Task: estimate the r2SCAN result for LuCuO2 [R-3m].
Answer: rms displacement along one axis at 298 K (Lu) 0.081 Å, rms displacement along one axis at 298 K (Cu) 0.117 Å and rms displacement along one axis at 298 K (O) 0.083 Å

Task: estimate the r2SCAN+U result for La₂MgMnO₆ [R3̄].
Answer: rms displacement along one axis at 298 K (La) 0.075 Å, rms displacement along one axis at 298 K (Mg) 0.067 Å, rms displacement along one axis at 298 K (Mn) 0.056 Å and rms displacement along one axis at 298 K (O) 0.092 Å

Q: What does r2SCAN+rVV10 give for As₂O₂Cl₆ [P2₁/c]?
A: The rms displacement along one axis at 298 K (As) is 0.141 Å, the rms displacement along one axis at 298 K (O) is 0.158 Å and the rms displacement along one axis at 298 K (Cl) is 0.195 Å.

Q: What does r2SCAN+rVV10 give for BiZnO₂F [P4mm]?
A: The rms displacement along one axis at 298 K (Bi) is 0.087 Å, the rms displacement along one axis at 298 K (Zn) is 0.089 Å, the rms displacement along one axis at 298 K (O) is 0.096 Å and the rms displacement along one axis at 298 K (F) is 0.148 Å.